Computed values

Task: estimate the DFT-r2SCAN result for Pb7SSe5Te (No. 160).
Answer: min. optical phonon freq. at Γ (imag. as negative) 19.14 cm^-1

Q: What does DFT-PBEsol give for Ti2Y2GeSi (No. 99)?
A: The min. optical phonon freq. at Γ (imag. as negative) is 119.5 cm^-1, the e-ph resistivity at 300 K (I ∥ ab) is 53.23 μΩ cm, the phonon-induced electrical resistivity in the c direction at 300 K is 133.1 μΩ cm, the total EPC strength λ is 0.360 and the electronic mean free path at T = 300 K is 3.160 nm.

Task: estimate the DFT-HSE06 result for tetragonal SrTiO3 (I4/mcm) (+3.6% shear strain between [110] and [001]) (remark: doubtful: two programs disagree under PBEsol).
Answer: min. optical phonon freq. at Γ (imag. as negative) -129.3 cm^-1

Task: estimate the SevenNet-0 (machine-learned potential) result for LaY4Au (P4/mmm).
Answer: min. optical phonon freq. at Γ (imag. as negative) 27.28 cm^-1